First-principles data

## NbB2 in P6/mmm, F trapped at a vacancy of Nb
PBEsol on rescaled r2SCAN geometries results
remark: not checked against measurements; the real crystal is probably full of vacancies, unlike this ideal one
log10 of the vacancy-to-host-atom ratio at which half of the fluorine is trapped at 100 °C: -49.7
log10 of the vacancy-to-host-atom ratio at which half of the fluorine is trapped at 400 °C: -28.0
log10 of the vacancy-to-host-atom ratio at which half of the fluorine is trapped at 800 °C: -17.9

## SiO2 on Si(001) (model 3), Si dangling bond (backed by three Si, a centre of the Pb family) with added O near the interface, 0.9 Å into the Si from interface 1
TASK results
remark: one site in one model; one charge is only metastable; a lower structure may be missing; the passivant also bonds to other atoms; includes a wider rearrangement of the stack; its rebonding leaves an atom further out short of a bond; the same calculation in HSE06 missed its lab check
+1/0 trap level above the silicon valence band edge: -0.08 eV

## one molybdenum atom incorporated on the titanium sublattice of Ti5Si3 at 3.8 Å below the Si/Ti-terminated (0001) face
BEEF-vdW on rescaled rev-vdW-DF2 geometries results
remark: the same calculation in rev-vdW-DF2 missed its lab check on pure metals
formation energy of substitutional Mo on the Ti site (referenced to the elemental solids): 0.18 eV

## MoBr4 + CH3OH → Mo(CH3O)Br3 + HBr (gas-phase protonolysis)
ωB97X-D3(BJ) results
entropy of activation at 298 K and 1 bar relative to the separated reactants on the triplet path: -155.2 J/(mol K)
zero-point vibrational energy (ZPVE) contribution to the enthalpy of activation from the isolated reactants on the triplet surface: -10.4 kJ mol⁻¹

## amorphous In-Zn mixed oxide with a molar In-to-Zn ratio of 2:1, O atom (bonded to 3 In at 2.04 to 2.12 Å) (the higher in coupling of 2 such), quenched structure 3, no defects
LAK on r2SCAN geometries results
remark: such values missed their lab check; a learned potential made the glass
C_Q(¹⁷O): 3.60 MHz

## tetragonal P42/nmc ZrO2 with Mg and Mo substituting 6.25% and 6.25% of the cations, respectively, zero stress, one Zr28Mg2Mo2O64 special quasirandom structure (SQS)
r2SCAN+rVV10 results
effective coordination number of Mg: 5.4
mean bond length of magnesium atoms: 2.120 Å
effective coordination number of Zr: 6.6
mean bond length of zirconium atoms: 2.147 Å
effective coordination number of Mo: 4.1
mean bond length of molybdenum atoms: 1.812 Å

## the reactant complex of the gas-phase addition MoO2(acac)2 + CH3OH → MoO(CH3O)(acac)2(OH), singlet; acac: acetylacetonate
PBE0-D3(BJ)//ωB97X-D3(BJ) results
remark: not checked against measurements
enthalpy change from the free reactants at 298 K: -33.7 kJ mol⁻¹

## non-crystalline In–Ga–Zn oxide with [In]:[Ga]:[Zn] = 5:1:6, O atom (bonded to 3 In and 1 Zn; 3.99 Å from the defect) at interstitial H (charge -1; as H on metal; nearest metals In at 1.9 Å, In at 2.1 Å, Zn at 2.7 Å, Zn at 2.9 Å and In at 3.1 Å)
LAK on r2SCAN geometries results
remark: such values missed their lab check; a learned potential made the glass; usually not the lowest form at this charge
C_Q(¹⁷O): -2.96 MHz

## wurtzite GaN with Zn on 16.7% of the cation sites and Si on 16.7% of the cation sites, (0001) film at -2% biaxial strain, one quasi-random Ga32Zn8Si8N48 cell, lowest unconstrained path found for polarization reversal in 48 formula units
HSE06 on r2SCAN+rVV10 geometries results
remark: not checked against measurements
polarisation switching barrier: 112.1 meV per formula unit

## 4H-SiC in P63mc, B on C's site next to Mg on Si's site, 4H polytype, charge 0, spin 1/2, on the hexagonal site of Si and the quasi-cubic site of C, about C1 symmetry, nucleus: B with 3 Si at 1.93 Å and 1 Mg at 2.29 Å, part of the defect, 3.6 Å from the atom with the most spin
DFT-HSE06 results
remark: this charge is never the stable one; in a test radical the isotropic part was over 25% off the all-electron value
¹¹B isotropic HFCC: -3.53 MHz
¹¹B anisotropic hyperfine constant b (A∥ = a + 2b): 2.18 MHz

## corundum (Al2O3), Zn_Al–Y_Al pair, charge 0, spin 1/2, about C1 symmetry, nucleus: Zn with 5 O at 1.90 to 2.24 Å, part of the defect, 2.42 Å from the atom with the most spin
DD-PBE0 on HSE06 geometries results
remark: the isotropic part lacks core polarization
a_iso(⁶⁷Zn): -14.8 MHz
⁶⁷Zn anisotropic hyperfine constant b (A∥ = a + 2b): -1.93 MHz

## dissociation of adsorbed SiClCH3 into adsorbed CH3 and SiCl on Si/Ti-terminated C54-TiSi2(131) (axis setting a < b < c)
optB88-vdW//rev-vdW-DF2 results
remark: the same calculation in rev-vdW-DF2 missed its lab check
activation energy from the adsorbed reactant: 1.36 eV

## amorphous In-Ga-Zn oxide (In:Ga:Zn = 1:3:2), O atom (bonded to 1 In and 2 Ga; 3.40 Å from the defect) at an O vacancy (charge 0; the missing O was bonded to 1 In, 2 Ga and 1 Zn; nearest metals In at 1.6 Å, Ga at 2.0 Å, Zn at 2.1 Å, Ga at 2.2 Å and Zn at 3.6 Å)
DFT-r2SCAN results
remark: such values missed their lab check; a learned potential made the glass
C_Q(¹⁷O): 4.81 MHz
quadrupole asymmetry parameter η: 0.33

## α-quartz SiO2(0001) slab terminated with 9.7 fluorine atoms per nm², etch step (*O)SiF3 + CF4(g) → *OCF3 + SiF4(g) (CF4 breaking the last Si-O back bond; once the site has reacted with 1 HF), periodic slab with a lateral area of 1.44 nm²
transition-state theory on rev-vdW-DF2//r2SCAN+rVV10 results
remark: r2SCAN+rVV10 missed its lab check on barriers
common logarithm of the rate in s⁻¹ per empty site for crossing the barrier from the gas at 1 Torr and 25 °C: -70.2
common logarithm of the rate in s⁻¹ per empty site for crossing the barrier from the gas at 1 Torr and 250 °C: -39.8
common logarithm of the rate in s⁻¹ per empty site for crossing the barrier from the gas at 1 Torr and 600 °C: -23.5
log base 10 of the per-second reaction rate constant of the adsorbed species at 25 °C: -62.3
log base 10 of the per-second reaction rate constant of the adsorbed species at 250 °C: -31.3

## extra La atom in ordinary-density amorphous SiO2 built by bond switching, charge state q = 0, lowest-energy site per supercell, averaged over supercells
HSE06 on r2SCAN geometries results
remark: not checked against measurements; the glass is a bond-switching model
dissolution energy with respect to a free La atom: -3.28 eV

## ordered Hf0.5Zr0.5O2 in Pc, point defect S_O, 2Hf+1Zr-coordinated O site (mean 2.11 Å), net spin polarization 0 μB in the +2 charge state and 1 μB in the +1 charge state, +1 state taken in its metastable configuration
HISS results
remark: a lower electronic state was found; one charge is never the lowest (negative U); such values missed their lab check
reorganisation energy λ for q = +2, starting at the q = +1 equilibrium geometry: 3.12 eV
reorganisation energy λ for q = +1, starting at the q = +2 equilibrium geometry: 3.04 eV

## ZnInGaO4 in R3m, Ca on Ga's site, ordered model, charge -1, no free-carrier scattering, 1e20 defects/cm³
PBEsol (partly with r2SCAN force constants) + T-matrix and Boltzmann transport results
remark: the same calculation in r2SCAN missed its lab check on dopants that give free carriers; the defect's scattering is probably a little low; the real, disordered material conducts heat much less well
c-axis lattice thermal conductivity κ_L at 300 K: 15.4 W/mK

## amorphous SiO2 film with Mo(110) top and bottom electrodes and 1.8 × 10¹⁴ cm⁻² of extra oxygen, Si atom (bonded to 4 O at 1.57 to 1.67 Å; 3.0 Å from the defect's centre; 4.5 Å into the amorphous SiO2 from the electrode's outer plane) at Mg on Si's site (3.2 Å into the amorphous SiO2 from the electrode's outer plane) in a stack
PBEsol ΔSCF on r2SCAN geometries results
remark: atoms' shifts narrowly missed their lab check; one small model of the interface; the stack has a lower, rebuilt form; includes a wider rearrangement of the stack; the oxide's binding energies are probably too high
Si 2p CEBE (zero at E_F, scale calibrated to one measured line): 102.97 eV

## rhombohedral YOF, point defect Se_O, chemical potentials referenced to the elemental phases
DFT-HSE06 results
remark: not checked against measurements
defect formation energy E^f for a mid-gap Fermi level: 5.86 eV
equilibrium charge state for a mid-gap Fermi level: 0.00 e
charge-state +4 formation energy (E_F at the VB maximum): -1.79 eV
charge-state +2 formation energy (E_F at the VB maximum): 1.60 eV
charge-state 0 formation energy (E_F at the VB maximum): 5.86 eV
charge-state -1 formation energy (E_F at the VB maximum): 11.82 eV

## Si-Si oxidation in the Si(OH)3-SiH2F silicon cluster model by H2O2(aq), microsolvated by 3 additional H2O, c(etchant) = 1 mol/L, oxidation in multiple steps
DLPNO-CCSD(T)/CBS//B3LYP-D4 plus ωB97M-V/SMD solvation results
remark: this method missed its lab check
Gibbs free energy barrier at 25 °C (largest rise from the reactants or any preceding minimum): 74.8 kJ mol⁻¹
log10 of the pseudo-first-order Eyring rate constant per bond in s⁻¹ at 25 °C and 1 mol/L etchant: -0.3

## ordered Ga0.25Al0.75P in P-43m, point defect Si_P, alloy with ordered site occupancies
DFT-HSE06 results
remark: not checked against measurements
full width at half maximum of the emission band at 300 K for electron capture at charge 0: 0.35 eV

## aluminum nitride (AlN) in P63mc, cleavage along the (0001) plane, wurtzite, cleaved between planes 1.90 Å apart, Al-terminated on one face and N-terminated on the other
HSE06 on r2SCAN geometries results
remark: not checked against measurements; may be of another magnetic state; may depend on the slab's thickness
relaxed work of separation W_sep in the 1×1 surface cell (both surfaces combined): 7.65 J/m^2

## first saddle point on the aqueous pathway for Si-Si bond cleavage in SiH2(SiH3)-SiH3 (Si cluster model) by F⁻, 4 further explicit waters, etchant at 1 mol/L, associative path; at this point: Si-F forms
ωB97M-V/SMD//B3LYP-D4 results
Wiberg bond order between the central Si and the leaving Si: 0.91
intrinsic atomic orbital (IAO) charge on the Si center: 0.37 e
IAO charge on the leaving Si: 0.27 e
forming-bond Si–F Wiberg index: 0.15

## aqueous oxidation of the Si-P bond of SiH2(OH)-PH2 (a cluster model of phosphorus-doped silicon) by H2O2, microsolvated by 3 additional H2O, c(etchant) = 1 mol/L, oxidation in multiple steps
ωB97M-V/SMD//B3LYP-D4 results
remark: this method missed its lab check
relative electronic energy of the first intermediate (adduct, separated reactants = 0): 17.8 kJ mol⁻¹
electronic energy of TS2 (2 H transfers) relative to the separated reactants: 27.5 kJ mol⁻¹